DFT results

With BLYP, we obtain for B8P6SbAs in Amm2, #38 (under uniaxial strain of -3.6% in the [001] direction) a calculated min. direct gap of 0.996 eV. With HSEsol, we obtain for Na2ScInCl6 (sodium scandium indium chloride) in R3, #146 a calculated energy band gap of 3.63 eV. Calculations on La2Cd2Ge (lanthanum cadmium germanide) in Cmcm, #63 (under uniaxial strain of -0.75% in the [100] direction) with r²SCAN yield a longest center-to-vertex distance in the Cd coordination polyhedron of 2.783 angstrom. Calculations on VRu4Ge3 (vanadium ruthenium germanide) in I4/mmm, #139 with GAM yield a formation energy per atom of -0.55 eV per atom. Calculations on Ti7Mn2 intermetallic in C2/m, #12 with SCAN (remark: doubtful: it includes the strain energy of another functional's geometry) yield a formation energy per atom of -0.11 eV per atom. Calculations on Mn3Fe3Co2Ni2 intermetallic in P4mm, #99 with SevenNet-l3i5 (machine-learned potential) yield a shear modulus (VRH average) of 89.36 GPa, a polycrystalline Young's modulus (Hill) of 234.1 GPa, a second-order elastic constant C11 of 386.7 GPa, a second-order elastic constant C12 of 25.40 GPa, a second-order elastic constant C13 of 184.6 GPa and a second-order elastic constant C33 of 301.3 GPa. With MACE-MPA-0 (machine-learned potential), we obtain for Li2BaSnO4 in I-42m (remark: without LO-TO splitting) a highest Γ-point phonon frequency of 595 cm^-1. With optB88-vdW, we obtain for CSi5 in P2/c, #13 (remark: doubtful: it includes the strain energy of another functional's geometry) a formation energy per atom of 0.15 eV per atom.